Calculated properties

potassium hexaboride (KB₆) (Pm-3m) by PBE+D3 => lattice parameter along the a axis 4.193 angstrom; vs experiment: a = 4.232 Å (CaB6 type, 300 K, X-ray diffraction)
InSb₂Se₄Br (C2/m) by vdW-DF-cx => ΔHf -0.4 eV/atom
gillespite (BaFeSi₄O₁₀) by PBEsol, Reuss's bound, as under hydrostatic pressure => bulk modulus B0 82 GPa; vs experiment: bulk modulus 62 GPa (gillespite I (tetragonal), single crystal, isothermal, static compression)
iron(II) pyroborate (Fe₂B₂O₅) (P-1) by rVV10 => ΔHf -1.8 eV/atom